Simulation summary

We ran r2SCAN molecular dynamics on one impact of a neutral 15 eV He atom on clean W(100) surface (incident along the normal, on a line that passes 1.45 Å from W at the top and 1.35 Å from W 1.5 Å below the top, slab at 0 K) (remark: one trajectory, not a mean) and found that its kinetic energy of the atoms that stay (at the run's end, after 259 fs) is 3.48 eV, its gain in potential energy (at the run's end, after 259 fs) is 9.67 eV and its energy carried off by the damping that stands for the surrounding solid (at the run's end, after 259 fs) is 2.00 eV.